Calculated properties

Formula  Symmetry  System  Theory  Remark  Result
GeSn2N4  Pm  -  SevenNet-0 (machine-learned potential)  -  frequency of the lowest Γ-point optical mode (negative values denote imaginary frequencies) 37.86 cm-1
Ga4Al4P7As  P3m1  -1% uniaxial strain parallel to [0001]  PBE+D3(BJ)  doubtful  me* 0.33 mₑ